Calculations on the Ca₂Ge₂Se₃Te₃ (010) surface (#8) (4.8 Å film) with DFT-PBEsol yield an electron affinity of 3.73 eV. With WC, we obtain for the Sc₄AlN₅ (110) surface (#12) (8.8 Å film) an electron affinity of 2.55 eV. Calculations on a freestanding sheet of Zr₂Sn₂SeS₇ with RPBE (remark: doubtful) yield an electron affinity of 6.10 eV. Calculations on the (110) surface of ScInN2 (P4/mmm) (9.1 Å film) with DFT-PBE yield an electron affinity of 3.66 eV. Calculations on the Zn₂SeTe (112̄0) surface (#156) (8.3 Å film) with HSE06@PBE yield an electron affinity of 3.23 eV. With SCAN, we obtain for the GeSiO₄ (001) surface (#5) (19.0 Å film) an electron affinity of 4.82 eV. Calculations on the MgBeO₂ (112̄0) surface (#156) (7.5 Å film) with DFT-PBEsol yield an electron affinity of 1.88 eV. Calculations on a freestanding sheet of BP (#187) (1 layer) with rev-vdW-DF2 yield an electron affinity of 4.32 eV. Calculations on a freestanding sheet of Hf₂Sn₂TeS₃Se₄ with DFT-HSE06 yield an electron affinity of 5.74 eV. Calculations on a freestanding sheet of Re₃S₄Cl (#2) (1 layer) with DFT (LDA) yield an electron affinity of 5.49 eV. With DFT-PBEsol, we obtain for the (101) surface of beta-BaZn2As2 (I4/mmm) (7.8 Å film) an electron affinity of 3.88 eV. With optB88-vdW, we obtain for the 3C-SiC (110) surface (10.9 Å film, hydrogen-capped) an electron affinity of 3.26 eV. With PW91, we obtain for the ScGaN₂ (112̄0) surface (#156) (8.4 Å film) an electron affinity of 2.57 eV. Calculations on the Ga₂AsCl (100) surface (#31) (4.0 Å film) with DFT (LDA) yield an electron affinity of 4.15 eV. With DFT-PBE, we obtain for a film, in (0001) orientation, of Ga₂O₃ (about 9 Å thick) an electron affinity of 4.17 eV. With optB86b-vdW, we obtain for a freestanding sheet of SnGeSb₄Te₈ (#10) (1 layer) an electron affinity of 4.35 eV.